Calculated properties

At the PBEsol ΔSCF on r2SCAN+rVV10 geometries level, a surface Ga atom (bonded to 5 O; 4.4 Å below the adsorbate-free surface's top heavy atom) beside reacted SiH2I2 (split into SiH2 (on O), I (on Zn) and I (on In)) on a-InGaZnO<sub>4</sub> (6.9 OH/nm²) (adsorbed at an areal density of 0.86/nm²) (remark: its lab check passed, but had no case like this; one small patch, and a learned potential made the glass; the surface is metastable, as it has a lower form; other products may be lower) shows a Ga 2p3/2 relative binding energy (substrate line set to zero) of 0.24 eV.